Simulation summary

TASK on r2SCAN geometries gives phosphorus-doped 4H-SiC (P6_3mc) with [P_C] = 3.8×10²⁰ cm⁻³ (0.781% of that sublattice) (ordered neutral k-site dopants, 4 Si neighbors, undoped-host lattice (r2SCAN), site sym. 3m, w/o SOC) (remark: the same calculation in HSE06 missed its lab check; another form is close in energy, and other methods may prefer it) a m*_opt ∥ c (undoped host, rigid bands, same n) of 0.404 m0 and a m*_opt ⊥ c (undoped host, rigid bands, same n) of 0.384 m0. rev-vdW-DF2 with HSE06 band edges gives hydrogen on the oxygen site in cubic Dy2O3 (space group Ia-3, cubic) (μ_i = μ_i(pure element) for every species) (remark: the guest's 4f shell is frozen; not checked against measurements) a formation energy for E_F in the middle of the band gap of 4.04 eV and a most stable charge state with the Fermi level at midgap of 1 e. r2SCAN+rVV10 gives polar orthorhombic HfO2 (space group 29) with a cation-site Ce fraction of 6.25% ((001) epitaxial film, biaxial strain of 0%, alloy modelled by one Hf30Ce2O64 SQS, spatially uniform switching via a tetragonal structure) (remark: not checked against measurements) an energy barrier to polarisation reversal, ΔE_b of 75.0 meV per formula unit, a relative energy of the reversed state (initial state = 0, dopants not redistributed) of 3.3 meV per formula unit and a P_sp (half the switching charge along c) of 51.6 μC cm⁻². RPBE on r2SCAN geometries predicts that Y substituting for Nb at the unstable stacking fault for 1/2[1-11] slip on (110) in cubic Nb (space group Im-3m, cubic) (remark: not checked against measurements) has an E_seg at the site nearest the fault plane, negative for binding of -0.483 eV. ωB97M-V/SMD//B3LYP-D4 gives HF-mediated Si–O bond scission in the SiO2 model cluster Si(OSiH3)F2-OSiH3 in water (1 M etchant, 3 more waters treated explicitly, associative channel) (remark: this method missed its lab check) a Gibbs energy change ΔG for forming the prereaction complex from the separated reactants at 25 °C of 24.1 kJ/mol, a Gibbs free energy of the first transition state (Si-F bond formation and 2 H transfers) relative to the separated reactants at 25 °C of 39.7 kJ/mol, a Gibbs free energy at 25 °C of adduct intermediate Int1 referenced to the infinitely separated reactants of 19.8 kJ/mol, a G_rel of intermediate 2 (adduct, 25 °C, reference: reactants at infinite separation) of 35.4 kJ/mol, a relative Gibbs energy of TS3 (Si-O scission, 25 °C, separated reactants = 0) of 42.0 kJ/mol and a product-complex free energy at 25 °C, referenced to the free reactants of 28.1 kJ/mol. rev-vdW-DF2//r2SCAN+rVV10 gives H2O adsorbed on bare wurtzite ZnO(10-10) (coverage 0.75 per nm², intact) an E_ad (negative values indicate attraction to the surface) of -1.14 eV. DFT-HSE06 gives Ni on Hf's site in monoclinic HfO2 (space group P21/c) (charge +1, spin 1/2, about C1 symmetry, nucleus: Ni with 6 O at 1.84 to 2.06 Å, part of the defect, 1.95 Å from the atom with the most spin) (remark: a lower, rearranged state exists; the ground state is unsure) a Voronoi spin population of the atom of -0.048 electrons, a spin-up minus spin-down s occupation in the atom's PAW sphere of -0.003 electrons, a PAW-sphere p spin population of the atom of -0.005 electrons and a N_d↑ − N_d↓ in the atom's PAW sphere of -0.041 electrons. ωB97M-V//PBE0-D3(BJ) gives the gas-phase reaction Cu(dmp)2 → Cu(dmp) + dmp (dmp: 3-dimethylaminopropyl) (remark: not checked against measurements) a bond-breaking enthalpy at 298 K of 203.2 kJ/mol, a Gibbs free energy of reaction at 298 K and 1 bar of 135 kJ/mol, a Gibbs free energy of reaction at 500 K and 1 bar of 88 kJ/mol and a Gibbs free energy of reaction at 700 K and 1 bar of 41 kJ/mol. DFT-PBEsol gives wurtzite-type Zn0.67Mg0.33O containing In at 8.33% of cation sites and charge-balancing cation vacancies at 4.17% of cation sites (zero external stress, random alloy modelled by one Zn26Mg16In4O48 SQS) (remark: not checked against measurements) a basal-plane static dielectric constant at fixed strain of 8.13 and a static dielectric constant along c at fixed strain of 12.04. CCSD(T)//PBE0-D3(BJ) predicts that the gas-phase reaction PCl3 + H2O → PCl2(OH) + HCl (remark: not checked against measurements) has a reaction enthalpy change, ΔH_rxn (298 K) of -24.7 kJ/mol. r2SCAN+rVV10 predicts that the etch step (*Ge)(*GeH)2GeCl + HCl(g) → (*Ge)(*GeH)GeCl2 + *GeH2 (HCl breaking the Ge-Ge chain bond) on H-terminated Ge(110) (one H per surface Ge atom) (1.36 nm² supercell) has a ΔZPE_rxn (separated reactants → product) of 0.05 eV. transition-state theory on optB88-vdW//r2SCAN+rVV10 predicts that the reaction HfCl4 → HfCl3* + Cl* at a full inhibitor layer of butanethiol (bound by BuSH → C4H9S* + ½ H2; 5.6 per nm²) on clean (100) surface of TiN (at a gas pressure of 10 Pa, in a 1.78 nm² simulation cell) (remark: not checked against measurements; from a constrained structure, not a true saddle; the inhibitors move aside, over an unknown barrier; the reference layer relaxed to a lower form; the top may be a constrained point on the way into the layer; with estimated vibrations) has an activation energy for reaction out of the adsorbed state from the Arrhenius equation at 250 °C of 2.64 eV, a log10[k(250 °C)/s⁻¹] for the adsorbed precursor state reacting of -13.8 and a log10 of the reactive sticking coefficient at 250 °C of -27.2. LAK + Boltzmann transport with a constant mean free path predicts that B2 TlMg (space group Pm-3m, cubic) (r2SCAN-optimized geometry) (remark: the same calculation in r2SCAN missed its lab check) has a weak-field ordinary Hall coefficient at 295 K of -0.762 ×10⁻¹⁰ m³/C. ωB97M-V//r2SCAN+rVV10 with a CCSD(T) cluster correction gives the reaction BCl3(g) + H* → BCl2* + HCl(g) (exchange with a surface group; the two bonds swap partners) at a surface Si atom on Si(001) surface with a 2×1 surface unit cell and H termination (surface cell area 2.36 nm²) (remark: not checked against measurements) a binding energy before reaction (negative if bound) of -0.31 eV, a reaction energy ΔE, separated reactants → separated products of 0.49 eV, an energy of reaction from isolated reactants to adsorbed products, before any product desorbs of 0.31 eV and a desorption energy of the volatile product of 0.18 eV. PBEsol on rescaled r2SCAN geometries predicts that carbon hopping between interstitial positions in trigonal Al3Ni2 (space group P-3m1, trigonal) (remark: not checked against measurements) has a migration barrier for 3D diffusion without ZPE correction of 0.83 eV and a ZPE-corrected 3D migration barrier (ZPE from r2SCAN) of 0.80 eV. r2SCAN-D4//ωB97X-D3(BJ) gives the gas-phase dissociative electron attachment e⁻ + SiF3(NHMe) → SiF3⁻ + NHMe (remark: not checked against measurements) a minimum energy thermochemically required for the reaction at 0 K of 2.30 eV.